With optB86b-vdW on r2SCAN geometries, we obtain for dissolved Ag in V2N in P-31m (rich limits set by the pure elements or spontaneous vacancies, ignoring other compounds) (remark: the same calculation in r2SCAN missed its lab check) an equilibrium activation energy of diffusion by V vacancies, from its most stable site (V-rich) of 5.06 eV and an equilibrium activation energy of diffusion by V vacancies, from its most stable site (N-rich) of 3.42 eV.